First-principles data

r2SCAN meta-GGA gives the MgGa₂/GaN (0001) interface a specific interfacial energy of 0.97 J m⁻².
r2SCAN+rVV10 with HSE06 band edges predicts that the trigonal NiTe₂ (0001)/rhombohedral MgAl₂Se₄ (0001) contact (remark: this method failed a lab check: a barrier's change between two metals on one substrate) has an electron Schottky barrier of 1.03 eV and a hole Schottky barrier of 0.93 eV.
r2SCAN+rVV10 predicts that F-43m BeSe(110) on Pna21 BeSiN2(010) has an interface separation energy of 0.92 J m⁻², a shortest nearest-neighbour distance across the interface of 1.67 Å and an interfacial dipole of 0.21 eV.
r2SCAN+rVV10 gives cubic NdTe (100)/orthorhombic AlTaO₄ (001) (remark: this method failed a lab check: work of separation) an interface separation energy of 1.02 J m⁻².
r2SCAN meta-GGA predicts that the TiC/AlN (0001̄) interface has a specific interfacial energy of 1.40 J m⁻².
r2SCAN+rVV10 gives cubic Nb₃Sn (100)/orthorhombic ZrGe (110) an interface separation energy of 3.39 J m⁻², a shortest nearest-neighbour distance across the interface of 2.56 Å and a contact potential difference of -0.33 eV.
r2SCAN+rVV10 gives cubic HfIr₃ (100)/cubic LaP (100) a shortest nearest-neighbour distance across the interface of 2.35 Å and an interfacial dipole of 1.71 eV.
r2SCAN meta-GGA predicts that La impurity at the Ti site of the TiSi(111)/Si(001) heterointerface (1.12 × 10¹⁴ atoms per square centimeter) (remark: an idealized interface; this method failed its lab check) has a bulk-to-interface segregation energy ΔE_seg (TiSi bulk reference) of -3.00 eV and a ΔΦBn (doped − undoped) of -0.02 eV.
HSE06 with spin–orbit coupling gives GaN/AlₓGa₁₋ₓN (x = 0.1875), (0001) orientation, at the in-plane lattice constant of ZnO a conduction band lineup (Al₀.₁₈₇₅Ga₀.₈₁₂₅N measured from GaN) of 0.198 eV, a calculated band gap Eg of GaN of 3.036 eV and a calculated band gap Eg of Al₀.₁₈₇₅Ga₀.₈₁₂₅N of 3.342 eV.
r2SCAN+rVV10 gives cubic FeS₂ (100)/cubic K₃AuO (100) an interface separation energy of 0.50 J m⁻², a shortest nearest-neighbour distance across the interface of 2.63 Å and an interfacial dipole of 1.64 eV.
r2SCAN+rVV10 predicts that cubic YPd₃ (111)/hexagonal WS₂ (0001) has a shortest nearest-neighbour distance across the interface of 2.55 Å and an interfacial dipole of -0.52 eV.
r2SCAN+rVV10 gives cubic Lu₂O₃ (110)/cubic Ta (110) (remark: this method missed its lab check) a film-normal component of the film material's bulk static dielectric tensor of 11.8 and a bulk electronic dielectric constant of the film material normal to the interface of 3.94.
r2SCAN+rVV10 predicts that cubic YPt₃ (100)/monoclinic V₂Se₉ (110) has a shortest nearest-neighbour distance across the interface of 2.45 Å and an interfacial dipole of 0.31 eV.
r2SCAN+rVV10 predicts that P63/mmc Tc(0001) on Pm-3m SrMg(110) has an interface separation energy of 2.28 J m⁻², a shortest nearest-neighbour distance across the interface of 2.73 Å and a contact potential difference of 1.83 eV.
r2SCAN with hybrid band edges gives a GaN channel with a Nb₀.₆Be₀.₄O₁.₆₃N₀.₁₈ dielectric (remark: a learned potential made the glass; this method failed a lab check: barrier for electrons) a conduction band lineup (Nb₀.₆Be₀.₄O₁.₆₃N₀.₁₈ measured from GaN) of 0.802 eV.
dielectric-dependent PBE0 predicts that a GaN channel with a Ta₀.₈Al₀.₂O₂.₃ dielectric (remark: a learned potential made the glass) has a calculated Eg (insulator) of 5.668 eV.
r2SCAN+rVV10 gives cubic LaZn (111)/cubic SiC₂N₄ (111) a shortest nearest-neighbour distance across the interface of 2.71 Å.
r2SCAN+rVV10 predicts that Pm-3m ScPt3(100) on Pm-3m SrMg(100) has an interface separation energy of 3.60 J m⁻², a shortest nearest-neighbour distance across the interface of 2.54 Å and a contact potential difference of 1.86 eV.
HSE06 with spin–orbit coupling predicts that Si₁₋ₓGeₓ (x = 0.84375)/Si₁₋ₓGeₓ (x = 0.28125), (110) orientation, at the in-plane lattice constant of Si₀.₂₅Ge₀.₇₅ has a conduction band lineup (Si₀.₇₁₈₇₅Ge₀.₂₈₁₂₅ measured from Si₀.₁₅₆₂₅Ge₀.₈₄₃₇₅) of -0.343 eV, a valence band lineup (Si₀.₁₅₆₂₅Ge₀.₈₄₃₇₅ measured from Si₀.₇₁₈₇₅Ge₀.₂₈₁₂₅) of 0.381 eV, a calculated band gap Eg of Si₀.₁₅₆₂₅Ge₀.₈₄₃₇₅ of 0.885 eV and a calculated band gap Eg of Si₀.₇₁₈₇₅Ge₀.₂₈₁₂₅ of 0.923 eV.
r2SCAN+rVV10 gives a Co (0001) coating on M′-fergusonite-structured YTaO₄ (1̄11) an interfacial distance of 1.66 Å.
r2SCAN+rVV10 predicts that Im-3m Fe(110) on Pmc21 ScAlN2(110) [wurtzite (10-10)] has a shortest nearest-neighbour distance across the interface of 1.95 Å and an interfacial dipole of 2.30 eV.
r2SCAN with HSE06 band edges gives the La₂Ni₃/SiGe (110) interface (remark: this method failed its lab check) an electron Schottky barrier of 0.90 eV and a hole Schottky barrier of 0.14 eV.
r2SCAN meta-GGA predicts that S in place of Ge or Si at the interface of CoSi2(001) on Si0.5Ge0.5(001) (0.81×10¹⁴ per cm²) (remark: another sort of site lies lower; a nearly equal site gives another shift; the Fermi level reaches a band edge; an idealized interface; this method failed its lab check) has a ΔΦBn (doped − undoped) of -0.19 eV.
r2SCAN+rVV10 gives Pm-3m PrMg(100) on R-3 Pd20Te7(01-12) an interface separation energy of 3.11 J m⁻², a shortest nearest-neighbour distance across the interface of 2.68 Å and a contact potential difference of -2.21 eV.